Computed values

| Crystal | Symmetry | System | observed | Functional | Remark | Electron work function [eV] |
|---|---|---|---|---|---|---|
| rhombohedral Ti2VMo2 intermetallic | R-3m | (0001)-oriented surface, 4.5 Å thick film | - | HSE06 | - | 3.5 |
| monoclinic Ta2PtPd4 intermetallic | C2/m | (001)-oriented surface, 12.6 Å thick film | - | HSE06 | - | 4.6 |
| HfPtNiIn | F-43m | (110) surface, 4.5 Å film | - | PBEsol | - | 4.3 |
| Ta2WMo3N4 | P4mm | (110) surface, 4.2 Å film | - | r2SCAN | - | 3.4 |
| La2SnO (lanthanum tin oxide) | - | (001) surface slab, ~9 Å thick, indexed on the ordered crystal's axes, outermost La replaced by Lu | - | PBEsol | - | 4.0 |
| orthorhombic ScNiGa2 intermetallic | Cmcm | (010)-oriented surface, 14.2 Å thick film | - | HSE06 | - | 3.4 |
| rhombohedral ordered Mg0.5Zn0.5HfPt2 | R-3m | (10-10)-oriented surface, 3.9 Å thick film | - | r2SCAN | - | 4.1 |
| tetragonal V3Ag2 intermetallic | I4/mmm | (110)-oriented surface, 6.4 Å thick film | - | BEEF-vdW | - | 4.5 |
| tetragonal Y2ScIn2 intermetallic | P4/mbm | (100)-oriented surface, 3.9 Å thick film | - | BEEF-vdW | - | 3.4 |
| NaCl-type americium monophosphide | - | (110)-oriented surface, 11.9 Å thick film | - | PBEsol | - | 3.3 |
| trigonal Ba2PdSn6 intermetallic | P-3m1 | (10-10)-oriented surface, 11.9 Å thick film | - | r2SCAN | doubtful | 2.9 |
| LaSc5Zn4 intermetallic | - | (101) surface slab, ~10 Å thick, indexed on the ordered crystal's axes, outermost Sc replaced by Zr | - | r2SCAN | - | 3.7 |
| Y2InSn2 | P4/mbm | (100) surface, 3.9 Å film | - | r2SCAN | - | 4.6 |
| hexagonal BaAgSi (barium silver silicide) | P63/mmc | (11-20)-oriented surface, 8.7 Å thick film | - | r2SCAN | - | 3.2 |
| HfCrP (hafnium chromium phosphide) | - | (001) surface slab, ~8 Å thick, outermost Hf replaced by Zr | - | PBEsol | - | 3.8 |
| cubic Ni6In2N (nickel indium nitride) | Fm-3m | (111)-oriented surface, 4.3 Å thick film | - | HSE06 | - | 4.7 |
| TiCoGe | P63mc | (10-10) surface, 6.9 Å film | - | LDA | - | 4.6 |
| Y2AuZn | Fm-3m | (110) surface, 5.0 Å film | - | PBEsol | - | 3.5 |
| tetragonal HfRhPtIn intermetallic | I-4m2 | (100)-oriented surface, 6.3 Å thick film | - | HSEsol+SOC | - | 4.3 |
| TaV2N | C2/m | (010) surface, 6.5 Å film | - | PBEsol | - | 4.4 |
| CrGe2 | Pnma | (001) surface, 12.3 Å film | - | LDA | - | 3.7 |
| Ca2RhAl | R3m | (11-20) surface, 6.3 Å film | - | PBEsol | - | 3.3 |
| Al | I4/mmm | (110) surface, 10.0 Å film | Al (fcc, Fm-3m): work function 4.28 eV ((110) face) | optB86b-vdW | - | 4.4 |
| orthorhombic Au3Cu2 intermetallic | Immm | (001)-oriented surface, 15.0 Å thick film | - | r2SCAN | - | 5.0 |
| monoclinic VTi3C2N2 | C2/m | (010)-oriented surface, 4.5 Å thick film | - | LDA | - | 3.8 |
| Sr3Al2Sn4 | C2/m | (010) surface, 9.1 Å film | - | HSE06 | doubtful: this k-mesh is coarse for a metal | 3.4 |
| monoclinic ordered Hf0.5Ti0.5MoN2 | C2/m | (010)-oriented surface, 5.8 Å thick film | - | HSE06 | - | 3.0 |
| orthorhombic AlIn2N2P | Imm2 | (010)-oriented surface, 10.0 Å thick film | - | PBEsol | - | 3.9 |
| Sc2Pt2Ga | - | (100) film, about 8 Å thick (on the ordered crystal's own axes), with Al for the outermost Ga | - | HSE06 | - | 4.2 |
| monoclinic La2Rh2In3 intermetallic | C2/m | (100)-oriented surface, 14.1 Å thick film | - | r2SCAN | - | 3.3 |
| hexagonal Ir3Ni intermetallic | P-6m2 | (11-20)-oriented surface, 4.0 Å thick film | - | BLYP | - | 4.0 |
| tetragonal W2Al5 intermetallic | P4/mbm | (100)-oriented surface, 4.6 Å thick film | - | PBEsol | - | 4.4 |